When BaIrGe3 [I4mm] is calculated with r²SCAN, the ρ_ph(300 K) along the best-conducting direction (r2SCAN) is 23.02 uOhm cm.
We ran GGA-PBE on NiGa2 [Fm-3m] and found that its ρ_calc is 7.09 g/cc, its E_hull (compound itself excluded from the hull) is 41 meV per atom, its energy of cohesion is 3.65 eV per atom and its density of states at the Fermi level is 0.42 per eV per atom.
When In₂Li₂Mg [P4/mbm] is calculated with r²SCAN, from the optical spectrum, the conduction-electron plasma energy is 5.59 eV.
We ran r²SCAN on Pt2ZnAl2Si [P-4m2] and found that its average volume per atom is 16.7 Å³ per atom.